DFT results

GGA-PBEsol gives Mn at the Σ5 (001) twist grain boundary in fcc Cu (substituting for Cu, 3.13 solute atoms per nm²) a magnetic moment of the Mn solute of 3.76 μB. r²SCAN gives the manganese-containing Σ = 13 (510)[001] symmetrical tilt boundary in body-centred cubic Mo (Mo-site substitution, solute areal density 3.95 nm⁻²) (remark: the functionals differ on the solute's moment) a magnetic moment of the Mn solute of 2.66 μB. LDA gives Mn at the Σ7 (0001) twist grain boundary in hcp Ru (substituting for Ru, 0.75 solute atoms per nm²) a magnetic moment of the Mn solute of 2.24 μB. LDA gives substitutional Mn on the Ru site of the Σ9(221)[1-10] symmetric tilt grain boundary in CsCl-type RuAl (areal solute density 1.25 atoms/nm²) a magnetic moment of the Mn solute of 2.95 μB.